Task: estimate the r2SCAN+rVV10 result for the reaction Sn-O + H2 → Sn-H + H-O of one molecule with one Sn-O bond in non-crystalline SnO2 (at one 1.93 Å bond picked for a low transition state and for a low product, with the attacked Sn bonded to 5 O, and the leaving O to 2 Sn at an angle of 128° to the bond, with the molecule beside it, before it reacts) (remark: a learned potential made the glass).
Answer: Bader charge of the attacked Sn 2.52 e, Bader charge of the leaving O -1.24 e, Bader charge of the molecule's attacking H -0.12 e and Bader charge of the transferred H 0.13 e